Simulation summary

ScPdP (space group F-43m) by DFT (PBEsol) (remark: doubtful) -> mean electronic relative permittivity 16.16, long-wavelength refractive index (mean over directions) 4.021
CuAlSeTe (space group I212121) by SCAN (remark: doubtful: it includes the strain energy of another functional's geometry) -> energy of formation -0.5 eV/atom
In2Ga2PAs3 (space group R3m) by r2SCAN meta-GGA -> volume 25 Å³/atom
YInSe2 (space group R-3m) by DFT (PBEsol) -> lowest optical phonon at the zone centre (negative if imaginary) 52.78 cm⁻¹
W3Ta (space group Pm-3n) by r2SCAN meta-GGA -> volume 17 Å³/atom
CaSe (calcium monoselenide) (space group P6_3/mmc) by DFT (PBEsol) -> volume 31 Å³/atom
Si2Te (space group Cmcm) by DFT-LDA -> lowest optical phonon at the zone centre (negative if imaginary) 37.88 cm⁻¹
SbAlPAs (space group P-4m2) by HSE06 hybrid DFT -> calculated band gap 0.0 eV
InGaAl2Sb3As (space group Cm) by optB88-vdW -> hole mass (harmonic mean over directions) 0.096 m_e
zinc metasilicate ilmenite, -2.25% uniaxial strain along [1-100], other dimensions held by rigid-ion Morse (force field) (remark: without LO-TO splitting) -> top optical phonon 941 cm-1
MnNi7 (space group Fm-3m), -0.75% biaxial strain in the (001) plane by MEAM (force field) -> volume 11 Å³/atom
RbCdInBr6 (space group P312) by HSE06 hybrid DFT -> calculated band gap 3.9 eV